r2SCAN+rVV10 predicts that a C atom (bonded to 3 H and N; C-N 1.49 Å; one of 2 alike) of intact adsorbed Ta(NMe2)5 on clean α-Al$_{2}$O$_{3}$(0001) surface (coverage = 0.73/nm2) (remark: partly dissociated, with a bond stretched by over 18%; at best metastable, as a reacted form is lower) has a shortest C–H bond of 1.09 angstrom, a longest C-H bond distance of 1.10 angstrom and a vertical position with respect to the top non-H surface atom prior to adsorption of 2.7 angstrom. optB86b-vdW on r2SCAN geometries predicts that vacancy-assisted Be migration in cubic CNb in #225 (substitutional on the C site, paired with V_C) (remark: not checked against measurements; sensitive to the numerical settings; activation energies built on it missed their lab check) has an E$_{m}$ (3D) of 2.36 eV and an E$_{saddle}$,max (solute hops) − E$_{min}$ (solute–vacancy pair) of 2.18 eV. ωB97M-V//r2SCAN+rVV10 with a CCSD(T) cluster correction predicts that the reaction Ge-H* + AlCl3 → Ge-Cl* + AlHCl2 (ligand's swap with surface hydrogen) on Ge(100)-(2×1) with H-Ge-Ge-H surface dimers (1.28 nm² supercell) (remark: not checked against measurements) has an adsorption energy before reaction (negative if bound) of -0.88 eV, a net reaction energy including product desorption, from separated reactants to separated products of 0.78 eV, a reaction energy from separated reactants to adsorbed products, before desorption of -0.33 eV and an E$_{des}$ of the gaseous product of 1.11 eV. RPBE on r2SCAN geometries predicts that substitutional Bi on the Ta site in amorphous Ni$_{50}$Ta$_{50}$ (mean of the per-site values) (remark: not checked against measurements; a learned potential made the glass; some hops end in hardly any well; only 2 sites gave a value; sites were chosen for an easy hop of the host's atom) has a vacancy-mediated migration barrier into an adjacent Ta vacancy of 0.14 eV. r²SCAN gives an O atom (bonded to 2 In and 1 Ga; to 2 In, 1 Ga and 1 Zn without the defect; 3.30 Å from the defect) at an O vacancy with one H 3.9 Å away (charge -1; as H on metal; the missing O was bonded to 2 In and 1 Ga; the metals nearest to the vacant site are In at 1.6 Å, In at 2.0 Å, In at 2.9 Å, In at 3.5 Å and Ga at 3.5 Å) in amorphous InGaZnO4 of low density (5.24 g/cm³) (remark: not checked against measurements; a learned potential made the glass; metals trap two of the electrons, and in HSE06 such forms are almost never as stable as charge +1; without the cell's charged background, about 0.2 eV higher per unit of positive charge; with the core hole its sign may differ) an initial-state O 1s core-level shift (CLS) from the mean O binding energy in the defect-free film of -0.14 eV and an O 1s binding energy shift without final-state effects, relative to the same atom in the absence of the defect of 0.12 eV. B3LYP-D4/C-PCM gives the second transition state in the aqueous cleavage of the Al-N bond of Al(NH2)2(NH3)-NHAl(NH2)2(NH3) (a cluster model of AlN) by HF (3 further explicit waters, etchant at 1 mol/L, a path on which the metal first binds the new group; at this point: Al-N breaks) an Al(central)–N(leaving) bond length of 2.819 angstrom and an abs(ν$_{imag}$) of 177 1/cm. r2SCAN on r2SCAN+rVV10 geometries gives As-substituted γ-InSe (R3m, 6.25% As on the Se site, 1.1×10²¹ cm⁻³) (no SOC, bulk layered, periodic neutral dopants at the undoped r2SCAN+rVV10 lattice constants, 3m site beside 3 In, lower half of the layer in z) (remark: the same calculation in HSE06 missed its lab check; another form is close in energy, and other methods may prefer it) a m$_{opt}$,c of the pristine host under rigid-band hole doping to the same carrier concentration of 0.333 mₑ and a m$_{opt}$,⊥c of the pristine host under rigid-band hole doping to the same carrier concentration of 1.35 mₑ. LAK on r2SCAN geometries gives an O atom (bonded to 1 Ga and 3 Zn; 2.88 Å from the defect) at an O vacancy holding one H (charge -1; as H on metal; the missing O was bonded to 1 Ga and 2 Zn; nearest metals Zn at 1.5 Å, Ga at 1.6 Å, Zn at 1.9 Å, Ga at 3.2 Å and Zn at 3.2 Å) in amorphous Ga-Zn oxide (Ga:Zn = 1:2) (remark: such values missed their lab check; a learned potential made the glass; metals trap two of the electrons, and in HSE06 such forms are almost never as stable as charge +1; the sign means little, as η is near 1) a ¹⁷O quadrupolar coupling constant C_Q of -2.02 MHz.